Computed values

HSE06 run on rhombohedral Ca₂Rh₃As in R3̄m, biaxial ε∥ = +1%, (0001) plane finished: lowest zone-center optical phonon frequency (negative if imaginary) = 96.83 cm⁻¹
PET-MAD-S 1.6 (machine-learned potential) run on tetragonal Ti₂VCu in P4₂/mmc finished: lowest zone-center optical phonon frequency (negative if imaginary) = 126.8 cm⁻¹
PET-OMAD-S (machine-learned potential) run on tetragonal Mg₂CuSi₂ in P4/mbm finished: lowest zone-center optical phonon frequency (negative if imaginary) = 48.50 cm⁻¹
PET-OMat-S (machine-learned potential) run on monoclinic K₂NaGaI₄ in P2/m finished: lowest zone-center optical phonon frequency (negative if imaginary) = 30.92 cm⁻¹
r2SCAN run on monoclinic LuSbO₄ in P2/c finished: lowest zone-center optical phonon frequency (negative if imaginary) = 103.9 cm⁻¹
PBEsol run on tetragonal ordered Sr₂.₅Ca₀.₅MgAg₂ in I4/mmm, at the lattice parameters of BaSr₅Mg₂Ag₄ finished: lowest zone-center optical phonon frequency (negative if imaginary) = 34.68 cm⁻¹
PBEsol run on Ag2InGaO4 in P-6m2 finished: lowest zone-center optical phonon frequency (negative if imaginary) = 17.68 cm⁻¹, mean phonon thermal conductivity κph at a temperature of 300 K = 11.76 W m-1 K-1, lattice thermal conductivity perpendicular to the c axis at 300 K = 10.18 W m-1 K-1, Tr(κL)/3 at 300 K with zero isotopic mass variance = 11.83 W m-1 K-1
r2SCAN run on monoclinic Cu₃AgIn in Cm finished: lowest zone-center optical phonon frequency (negative if imaginary) = 91.67 cm⁻¹
PBEsol run on hexagonal NaAlSi in P6₃/mmc finished: lowest zone-center optical phonon frequency (negative if imaginary) = 77.62 cm⁻¹, mean phonon thermal conductivity κph at a temperature of 300 K = 3.602 W m-1 K-1, lattice thermal conductivity perpendicular to the c axis at 300 K = 4.756 W m-1 K-1, Tr(κL)/3 at 300 K with zero isotopic mass variance = 3.623 W m-1 K-1
SevenNet-l3i5 (machine-learned potential) run on cubic CrCu₃ in Pm3̄m (remark: not the ground state) finished: lowest zone-center optical phonon frequency (negative if imaginary) = 139.0 cm⁻¹
rVV10 run on AlSBr in Pmn21 finished: lowest zone-center optical phonon frequency (negative if imaginary) = 47.03 cm⁻¹
PBEsol run on orthorhombic CaHg₂ in Imma finished: lowest zone-center optical phonon frequency (negative if imaginary) = 13.04 cm⁻¹